amorphous Al2O3 film surface with an areal OH density of 7.2/nm², reaction O-H* + Mo(PhEt)2 → O-Mo(PhEt)(PhEt·H)* (Mo(PhEt)2 = bis(ethylbenzene)molybdenum) at a full inhibitor layer of (dimethylamino)trimethylsilane (bound by SiMe3(NMe2) + H* → SiC3H9* + C2H7N; 2.7 per nm²), 1.11 nm² surface unit cell by HSE06-D3(BJ)//r2SCAN+rVV10 (remark: not checked against measurements; a spectator ligand has slipped on or left its metal; one patch of a glass that a learned potential made; the slab has a lower form) => transition-state energy (relative to the separated reactants) 3.61 eV, shift of the transition-state energy by the inhibitor (inhibited less uninhibited surface, each at its best site) 3.25 eV, reaction energy (from the separated reactants to the adsorbed products) 2.53 eV
non-crystalline In-Zn oxide of metal composition In:Zn = 1:1, In atom (bonded to 6 O at 2.11 to 2.38 Å), quenched sample no. 3, free of defects by r²SCAN (remark: such values missed their lab check, which had only other elements; a learned potential made the glass) => quadrupole coupling C_Q of ¹¹⁵In -161 MHz, field-gradient asymmetry η 0.22
clean (0001) facet of Ru, reaction Ru(chd)(CO)3 → Ru(chd)(CO)2* + CO* (Ru(chd)(CO)3 = tricarbonyl(1,3-cyclohexadiene)ruthenium) at a full inhibitor layer of pyridine (bound by pyridine → pyridine*; 2.5 per nm²), less one molecule per cell,, 1.57 nm² surface unit cell by optB88-vdW//r2SCAN+rVV10 (remark: not checked against measurements; from a constrained structure, not a true saddle; other bonds change too) => transition-state energy (relative to the separated reactants) -3.36 eV, shift of the transition-state energy by the inhibitor (inhibited less uninhibited surface, each at its best site) -0.13 eV
reaction HfN* → Hf* + N* on Hf/N-terminated HfN(100) by optB88-vdW//rev-vdW-DF2 (remark: the same calculation in rev-vdW-DF2 missed its lab check; the program warned about an electronic state) => activation barrier from the adsorbed reactant 3.12 eV